| compound | system | functional | remark | result |
|---|---|---|---|---|
| Si3N4(0001) (β phase, NH2: 6.0 nm⁻², NH: 6.0 nm⁻²) | Cl atom (in Cl3H3N2W; bonded to W; one of 3 alike) of the adsorbed product of the step N-WCl4* + N2H4 → N-WCl3(NHNH2)* + HCl (earlier: WCl5 binds at N-H and loses Cl as HCl), adsorbed at a surface density of 0.67 × 10¹⁴ per cm² | PBEsol ΔSCF on r2SCAN+rVV10 geometries | its lab check passed, but had no case like this; the product may have lower forms | Cl 2p3/2 core ionization energy (relative to the vacuum level of the surface with no adsorbate, calibrated using one experimental peak) 202.22 eV |
| O vacancy with added 2 F near the interface of SiO2 on Si0.75Ge0.25(001) strained to Si | distance from interface 1 into the amorphous SiO2: 1.8 Å | r²SCAN | one site in one model; its depth differs with its charge; not checked against measurements | passivation reaction energy relative to F2 molecules, with the Fermi level at Si0.75Ge0.25 midgap (negative if exothermic) -9.12 eV; passivation reaction energy (negative if exothermic) from 2 HF, releasing H2 (Fermi level at mid-gap of Si0.75Ge0.25) -3.49 eV |